Within HSE06, YScAu in I4mm is found to have a formation energy of -0.55 eV per atom.
Within r²SCAN+D3(BJ), antiperovskite Sr3SnO in Pm-3m is found to have a formation energy of -1.76 eV per atom.
Within LDA, ordered MoSi<sub>0.5</sub>Ge<sub>0.5</sub> in No. 65 is found to have a formation energy of 0.02 eV per atom.
Within PBEsol+SOC, In7SnPb in P312 (remark: doubtful: it includes the strain energy of another functional's geometry) is found to have a formation energy of 0.00 eV per atom.
Measurements on AuAl (phase not stated) find a formation enthalpy of -77.4 kJ/mol (assumed ordered). Within RPA@r²SCAN, intermetallic AuAl in No. 194 is found to have a formation energy of -0.30 eV per atom.
Within r2SCAN, Al<sub>3</sub>GaAsSb<sub>3</sub> in No. 160 is found to have a formation energy of -0.32 eV per atom.
the sodium silver zinc sulfide NaAgZnS<sub>2</sub> in No. 156 was studied in r2SCAN, where its formation energy equals -0.75 eV per atom.
Within r2SCAN, intermetallic NiCuGa in No. 38 is found to have a formation energy of -0.14 eV per atom.
the cadmium lead tin telluride CdPb<sub>2</sub>SnTe<sub>4</sub> in No. 10 was studied in HSE06 (remark: doubtful: it includes the strain energy of another functional's geometry), where its formation energy equals -0.39 eV per atom.
Ta2NbAsP2 in Cc was studied in PET-MAD-S 1.6 (machine-learned potential), where its formation energy equals -0.92 eV per atom.
Ru2PtAl3 in Cmmm was studied in HSE06, where its formation energy equals -1.10 eV per atom.
Within r²SCAN+SOC, the tungsten boride W<sub>3</sub>B<sub>2</sub> in No. 127 is found to have a formation energy of -0.26 eV per atom.
Ni2AuIn in P4/mmm was studied in LAK (remark: doubtful: it includes the strain energy of another functional's geometry), where its formation energy equals 0.01 eV per atom.
intermetallic Au<sub>2</sub>Pd<sub>2</sub>In in No. 12 was studied in optB88-vdW (remark: doubtful: it includes the strain energy of another functional's geometry), where its formation energy equals -0.27 eV per atom.
intermetallic YPdCd<sub>4</sub> in No. 216 was studied in PBEsol, where its formation energy equals -0.20 eV per atom.
CaZn3S2Se2 in Amm2 was studied in r²SCAN+rVV10, where its formation energy equals -1.16 eV per atom.
Within WC, Al<sub>5</sub>GaSb<sub>3</sub>As<sub>3</sub> in No. 156 (remark: doubtful: it includes the strain energy of another functional's geometry) is found to have a formation energy of -0.23 eV per atom.
Within LDA, the mercury indium selenide HgInSe in No. 187 (remark: doubtful: it includes the strain energy of another functional's geometry) is found to have a formation energy of -0.14 eV per atom.
intermetallic Ni<sub>5</sub>AuSn<sub>2</sub> in No. 38 was studied in MACE-MPA-0 (machine-learned potential), where its formation energy equals -0.10 eV per atom.
Within SevenNet-l3i5 (machine-learned potential), ScLuO3 in P-6m2 is found to have a formation energy of -3.42 eV per atom.
the strontium cobalt silicide SrCoSi<sub>6</sub> in No. 123 was studied in vdW-DF2, where its formation energy equals 0.08 eV per atom.
Within r2SCAN, intermetallic ScTa<sub>2</sub>Ga<sub>4</sub> in No. 139 is found to have a formation energy of -0.42 eV per atom.
the barium copper gallium sulfide BaCu<sub>2</sub>GaS<sub>4</sub> in No. 121 was studied in MS-PBEl (remark: doubtful: it includes the strain energy of another functional's geometry), where its formation energy equals -0.78 eV per atom.
Al<sub>2</sub>Ga<sub>3</sub>PAs<sub>4</sub> in No. 160 was studied in HSE06, where its formation energy equals -0.53 eV per atom.